First-principles data

| crystal | space group | case | method | remark | γ_surf [J/m2] | experiment |
|---|---|---|---|---|---|---|
| TaWSi4 | Cmmm | (010)-oriented surface, 4.0 Å thick | DFT-r2SCAN | - | 2.37 | - |
| GeHfO4 | Cmmm | (100)-oriented surface, 13.1 Å thick | DFT-PBE | - | 0.78 | - |
| Na4SSe | P4/mmm | (101) surface, 15.3 Å film | DFT-PBEsol | - | 0.25 | - |
| CsO3Cl | Pmn21 | (100)-oriented surface, 6.6 Å thick | DFT-r2SCAN | doubtful: it includes the strain energy of another functional's geometry | 0.17 | - |
| FeB-type TiSi | Pnma | (010) surface, 5.4 Å film | DFT-PBE | doubtful: it includes the strain energy of another functional's geometry | 1.92 | - |
| WC-type NbN | P-6m2 | (11-20)-oriented surface, 4.4 Å thick | DFT-PBE | - | 2.91 | - |
| Na2CdCl4 | Pbam | (010) surface, 11.8 Å film | BLYP | - | 0.15 | - |
| Cs2YAgF6 | Fm-3m | (110)-oriented surface, 10.0 Å thick | r²SCAN+D3(BJ) | doubtful: it includes the strain energy of another functional's geometry | 0.41 | - |
| Mo3CP2 | R32 | (10-10) surface, 9.4 Å film | DFT-PBEsol | - | 2.53 | - |
| zinc-blende GaP | F-43m | (110)-oriented surface, 15.4 Å thick | DFT-PBE | - | 0.74 | surface energy 0.94 J/m² ((110) face, fracture energy, fracture experiments) |
| PbSnSSe | R3m | (11-20)-oriented surface, 8.5 Å thick | PET-OMat-S (machine-learned potential) | - | 0.17 | - |
| ordered Ge0.5Si0.5O2 | C2221 | (110)-oriented surface, 10.2 Å thick | DFT-PBE | - | 1.02 | - |
| SrCaSi | Pnma | (010)-oriented surface, 7.3 Å thick | DFT-PBEsol | - | 0.84 | - |
| D019 Ti3Ga | P63/mmc | (0001) surface, 6.9 Å film | DFT-PBEsol | - | 2.17 | - |
| zinc-blende MgO | - | (110)-oriented surface, 9.6 Å thick | DFT (LDA) | - | 1.60 | MgO (Fm-3m): mean surface energy 1 J/m² (298 K, in vacuum or inert gas) |
| HfZrTi4N6 | C2/m | (100)-oriented surface, 4.6 Å thick | MACE-MPA-0 (machine-learned potential) | - | 2.72 | - |
| InScO3 | C2/m | (001)-oriented surface, 6.6 Å thick | DFT-PBE | doubtful: it includes the strain energy of another functional's geometry | 0.62 | - |
| HfZr2N3 | Immm | (001)-oriented surface, 14.4 Å thick | vdW-DF-cx | doubtful: it includes the strain energy of another functional's geometry | 3.12 | - |
| Ta2V3Si | P63/mmc | (10-10)-oriented surface, 4.2 Å thick | DFT-PBEsol | - | 3.22 | - |
| Pd2GaSb | Pmn21 | (100)-oriented surface, 5.6 Å thick | DFT-r2SCAN | doubtful: it includes the strain energy of another functional's geometry | 1.05 | - |
| double perovskite Ba2YTaO6 | Fm-3m | (110)-oriented surface, 11.9 Å thick | SevenNet-l3i5 (machine-learned potential) | - | 1.20 | - |
| rock-salt NaF | Fm-3m | (001)-oriented surface, 11.4 Å thick | RPBE | - | 0.27 | - |
| AlNbO4 | Cmmm | (010) surface, 12.9 Å film | DFT (LDA) | - | 0.64 | - |
| BiPO4 | Cmcm | (001) surface, 14.4 Å film | SevenNet-0 (machine-learned potential) | - | 0.30 | - |
| Co2HfSi2 | I4/mmm | (100) surface, 5.5 Å film | DFT-PBE | doubtful: it includes the strain energy of another functional's geometry | 2.59 | - |
| RuNiAl2 | P4/mmm | (110) surface, 4.2 Å film | DFT (LDA) | doubtful: it includes the strain energy of another functional's geometry | 2.42 | - |
| NbRu2Al | P4/mmm | (110)-oriented surface, 6.6 Å thick | DFT-PBE | - | 2.28 | - |
| L10 CoNi | P4/mmm | (110)-oriented surface, 3.4 Å thick | MACE-MPA-0 (machine-learned potential) | - | 2.33 | - |
| ordered CoGe0.5Si0.5 | P21 | (001)-oriented surface, 17.9 Å thick | LAK | doubtful: it includes the strain energy of another functional's geometry | 1.74 | - |
| TiSi2-type TiGe2 | - | (100)-oriented surface, 3.8 Å thick | DFT-PBEsol | - | 1.65 | - |
| rock-salt HfN | - | (110)-oriented surface, 12.7 Å thick | DFT-PBE | doubtful: it includes the strain energy of another functional's geometry | 2.65 | - |
| TaNb2C3 | Immm | (001)-oriented surface, 14.3 Å thick | DFT-PBE | - | 3.01 | - |